| compound | system | method | remark | result |
|---|---|---|---|---|
| bare (110) face of copper | bis(ethylcyclopentadienyl)ruthenium adsorbed, cell footprint 1.08 nm² | r2SCAN+rVV10 | crowded by its periodic images | Δμ per cell on adsorption (positive for positive end outward) 0.66 e Å; adsorbate-induced work function shift -1.15 eV; zero-point correction to the adsorption energy, ΔE_ZPE -0.05 eV; adsorption entropy ΔS_ads at 250 °C and 1 bar, harmonic approximation -176 J/(mol K) |
| TiN(111) with a full monolayer of O at the next-layer N lattice sites and 1/3 ML H bonded to O | Mo(C6H6)2 adsorbed, cell footprint 0.93 nm² | transition-state theory on optB88-vdW//r2SCAN+rVV10 | not checked against measurements; a structure isn't fully relaxed | Arrhenius activation energy for molecular desorption (250 °C) 0.98 eV; log10 of the rate coefficient for molecular desorption in s⁻¹ at 150 °C 4.9; log10 of the rate coefficient for molecular desorption in s⁻¹ at 250 °C 7.1; log10 of the rate coefficient for molecular desorption in s⁻¹ at 350 °C 8.6; log10 of the rate coefficient for molecular desorption in s⁻¹ at 450 °C 9.7 |
| bare (0001) face of ruthenium | reaction Ru(acac)3 → C15H20O6Ru* + H* (by C-H scission; Ru(acac)3 = tris(acetylacetonato)ruthenium) at a full inhibitor layer of bis(dimethylamino)dimethylsilane (bound by SiMe2(NMe2)2 → SiC6H17N2* + ½ H2; 1.9 per nm²), 10 Pa gas pressure, 1.57 nm² cell | transition-state theory on r2SCAN+rVV10 | not checked against measurements; with estimated vibrations | Arrhenius activation energy for reaction from the adsorbed state (250 °C) 0.54 eV; log10 A (s⁻¹), reaction from the adsorbed state, 250 °C 9.0; log10 of the forward rate constant from the adsorbed state (s⁻¹) at 250 °C 3.8; log10 of the rate constant of the reverse reaction in s⁻¹ at 250 °C 4.8; log10 of the fraction of impinging molecules that react at 250 °C -6.4 |
| amorphous HfO2 with 6.7 OH/nm² | trichloro(cyclopentadienyl)hafnium adsorbed on a full inhibitor layer of butanethiol (bound by BuSH + OH* → C4H9S* + H2O; 3.3 per nm²), less one molecule per cell,, 10 Pa gas pressure, 1.19 nm² cell | transition-state theory on ωB97M-V//r2SCAN+rVV10 | not checked against measurements; one patch of a glass that a learned potential made; with estimated vibrations | log10(equilibrium coverage) of the molecularly adsorbed species at 250 °C, as a fraction of sites and with reactions neglected 0.0 |